Calculated properties

Compound & Space group & System & Method & Heat of solution of Ti [eV] & Heat of solution of Ti at saturation [eV] & Change of volume by one atom of Ti [Å³] \\
\hline
ScHf2N2 & Immm & dilute Ti solute & r²SCAN & -0.21 & 0.02 & -3.4 \\